Calculated properties

crystal; symmetry; functional; V/N [Å3/atom]
WVTiC3; P-6; r²SCAN; 10.2
InGa2PAs2; I-4m2; HSEsol; 23.1